Simulation summary

r2SCAN+rVV10 gives CaLaCu (I4mm) an unscreened plasma energy of the conduction electrons of 3.36 eV, a minimum Drude plasma frequency over polarization directions of 2.99 eV, a lowest plasmon energy of 10.64 eV, a LSPR quality factor −ε′/ε″ (λ = 633 nm) of 0.54, a solar energy absorption of an opaque layer of 39 % and a visible light transmission (VLT) through a 10 nm film of 35 %.

r2SCAN predicts that Ti2ZnGa3 (Cmmm) has an unscreened plasma energy of the conduction electrons of 4.46 eV, a minimum Drude plasma frequency over polarization directions of 3.77 eV, a lowest plasmon energy of 15.77 eV, a solar energy absorption of an opaque layer of 46 %, a visible light transmission (VLT) through a 10 nm film of 23 % and a hyperbolic spectral bandwidth Δ(ħω) of 0.00 eV.

r2SCAN predicts that Ca2InGa2 (Cmmm) has an unscreened plasma energy of the conduction electrons of 5.77 eV, a minimum Drude plasma frequency over polarization directions of 5.08 eV, a lowest plasmon energy of 12.12 eV, a LSPR quality factor −ε′/ε″ (λ = 633 nm) of 0.29, a solar energy absorption of an opaque layer of 35 % and a visible light transmission (VLT) through a 10 nm film of 28 %.

r2SCAN predicts that Ti2Ni9Si (P4/mmm) has an unscreened plasma energy of the conduction electrons of 1.93 eV, a minimum Drude plasma frequency over polarization directions of 1.37 eV, a lowest plasmon energy of 14.19 eV, a LSPR quality factor −ε′/ε″ (λ = 633 nm) of 0.18, a solar energy absorption of an opaque layer of 36 % and a visible light transmission (VLT) through a 10 nm film of 13 %.

r2SCAN gives Hf9In2Ga (P4/mmm) an unscreened plasma energy of the conduction electrons of 3.36 eV, a minimum Drude plasma frequency over polarization directions of 3.27 eV, a lowest plasmon energy of 14.73 eV, a LSPR quality factor −ε′/ε″ (λ = 633 nm) of 0.35, a solar energy absorption of an opaque layer of 38 % and a visible light transmission (VLT) through a 10 nm film of 22 %.

r2SCAN gives YSn3 (I4/mmm) an unscreened plasma energy of the conduction electrons of 6.42 eV, a minimum Drude plasma frequency over polarization directions of 5.41 eV, a lowest plasmon energy of 13.97 eV, a LSPR quality factor −ε′/ε″ (λ = 633 nm) of 0.74, a solar energy absorption of an opaque layer of 24 % and a visible light transmission (VLT) through a 10 nm film of 17 %.

r2SCAN predicts that LaY2MgN (P4/mmm) has an unscreened plasma energy of the conduction electrons of 2.98 eV, a minimum Drude plasma frequency over polarization directions of 2.81 eV, a lowest plasmon energy of 5.86 eV, a solar energy absorption of an opaque layer of 50 %, a visible light transmission (VLT) through a 10 nm film of 27 % and a hyperbolic spectral bandwidth Δ(ħω) of 0.00 eV.

r2SCAN predicts that HfTaMn (Imma) has an unscreened plasma energy of the conduction electrons of 3.55 eV, a minimum Drude plasma frequency over polarization directions of 3.02 eV, a lowest plasmon energy of 19.08 eV, a solar energy absorption of an opaque layer of 41 %, a visible light transmission (VLT) through a 10 nm film of 15 % and a hyperbolic spectral bandwidth Δ(ħω) of 0.00 eV.

r2SCAN gives Ga7Sn6 (R-3m) an unscreened plasma energy of the conduction electrons of 7.53 eV, a minimum Drude plasma frequency over polarization directions of 5.89 eV, a lowest plasmon energy of 13.40 eV, a LSPR quality factor −ε′/ε″ (λ = 633 nm) of 1.6, a solar energy absorption of an opaque layer of 12 % and a visible light transmission (VLT) through a 10 nm film of 9 %.

r2SCAN predicts that Ni5Ga3Si2 (Cmcm) has an unscreened plasma energy of the conduction electrons of 4.71 eV, a minimum Drude plasma frequency over polarization directions of 3.45 eV, a lowest plasmon energy of 17.86 eV, a LSPR quality factor −ε′/ε″ (λ = 633 nm) of 0.03, a solar energy absorption of an opaque layer of 43 % and a visible light transmission (VLT) through a 10 nm film of 34 %.

r2SCAN predicts that Ba2Au3Al (Pmm2) has an unscreened plasma energy of the conduction electrons of 3.86 eV, a minimum Drude plasma frequency over polarization directions of 3.23 eV, a lowest plasmon energy of 7.67 eV, a LSPR quality factor −ε′/ε″ (λ = 633 nm) of 0.54, a solar energy absorption of an opaque layer of 42 % and a visible light transmission (VLT) through a 10 nm film of 45 %.

r2SCAN predicts that ordered YIn0.8Al0.2 (P4/mmm) has an unscreened plasma energy of the conduction electrons of 3.47 eV, a minimum Drude plasma frequency over polarization directions of 2.90 eV, a lowest plasmon energy of 12.63 eV, a LSPR quality factor −ε′/ε″ (λ = 633 nm) of 0.14, a solar energy absorption of an opaque layer of 40 % and a visible light transmission (VLT) through a 10 nm film of 18 %.